- Ba7Mn8V2O10F23 in Cmmm: HSE06 theoretical band gap 0.84 eV
- Cs4Zn2PbSn in Amm2: HSE06 theoretical band gap 0.90 eV
- CsZnMnF6 in Imma: r2SCAN+U theoretical band gap 1.76 eV
- Ra2LuNbO6 in Fm-3m: HSE06 theoretical band gap 4.52 eV
- Sc2MgCo5B2 in P4/mbm: r2SCAN theoretical band gap 0.00 eV
- BaCuTe2 in P4/nmm: HSE06 theoretical band gap 0.00 eV
- C4H14F4N2O2V in P-1: r2SCAN+rVV10 theoretical band gap 1.79 eV
- ScGeTe3 in P21/m: HSE06 theoretical band gap 0.00 eV
- La2ZnZrO6 in R-3: r2SCAN theoretical band gap 4.28 eV
- C12H14CoN4O4S2 in P-1: r2SCAN+rVV10 theoretical band gap 1.63 eV
- TlHgRu2O8 in C2/m: HSE06 theoretical band gap 0.37 eV
- Sr2UMoO6 in P21/c: HSE06 theoretical band gap 2.46 eV
- RbLiPu2Br8 in P2/m: HSE06 theoretical band gap 3.06 eV
- MgIr2Ga in Fm-3m: r2SCAN theoretical band gap 0.00 eV
- La5IrGa2 in Pbam: r2SCAN theoretical band gap 0.00 eV
- Ag2(NH3)4SO4 in P-421c: HSE06 theoretical band gap 4.24 eV
- NaHgMnCl5 in C2/c: r2SCAN+U+rVV10 theoretical band gap 2.42 eV
- FrICl2 in R-3m: HSE06 theoretical band gap 3.29 eV
- Eu2YbNbO6 in P21/c: HSE06 theoretical band gap 1.14 eV
- Sr5Ge2N6 in C2/c: HSE06 theoretical band gap 2.51 eV
- KLuNiO3 in Cmcm: HSE06 theoretical band gap 3.42 eV
- BaCoZnP in P4/nmm: HSE06 theoretical band gap 0.00 eV
- Bi4Po2O9Br2 in P4mm: r2SCAN+rVV10 theoretical band gap 2.14 eV
- SrAg2GeSe4 in Pmn21: HSE06 theoretical band gap 1.57 eV